Simulation summary

GeLi₂MgTe₄ in I-4
functional: r²SCAN+rVV10
aa component of the lattice thermal conductivity tensor at room temperature (BTE with r2SCAN force constants): 2.72 W/(m K)
b-axis κ_l at room temperature obtained by solving the BTE with the r²SCAN functional: 2.72 W/(m K)
c-axis phonon thermal conductivity κ_ph at room temperature (Boltzmann transport equation, r²SCAN meta-GGA): 3.01 W/(m K)
r2SCAN BTE mean free path Λ_50 at 50% thermal conductivity accumulation at room temperature: 51.2 nm
mean κ_lat at room temperature with no phonon–isotope scattering (r2SCAN phonon BTE): 2.87 W/(m K)
proportion of heat-carrying phonon scattering due to four-phonon interactions in an r2SCAN BTE calculation at room temperature: 17.4 %

Pb3Mn5V2O16 in P-3m1, (10-13) surface
functional: r²SCAN+U
remark: may be polar
E_surf: 0.79 J/m2

Zn2Sc2O5 in R3m
functional: DFT (r2SCAN)
bulk modulus: 161 GPa

Ho₅Pt₂Te₂ in Cmcm
functional: hybrid DFT (HSE06)
ΔH_f: -1.31 eV per atom

NbW₃ in Fm-3m
functional: the bands' velocities (r²SCAN, with PBEsol's spin-orbit correction)
r2SCAN plasma energy including any spin-orbit correction: 6.78 eV

Na6PdF8 in Fm-3m, (210) surface
functional: DFT (r2SCAN)
E_surf: 0.58 J/m2

N₂ScTi in R-3m
functional: r²SCAN with the coupling to phonons
Sommerfeld constant from r2SCAN with any spin-orbit coupling correction included: 4.50 mJ/(mol K²)

AlC₃Zr₄ in P6₃/mmc
functional: DFT (r2SCAN)
ratio of the second-largest to the largest principal plasma energy: 1
integrated solar absorptance A_sol of an optically flat surface: 50 %
daylight transmittance at a film thickness of 200 nm: 0.00 %
localized surface plasmon resonance quality factor −ε_1/ε_2 at 555 nm: 0.00
reflectivity at 555 nm: 46 %
reflectance contrast between polarisations at 555 nm: 1 points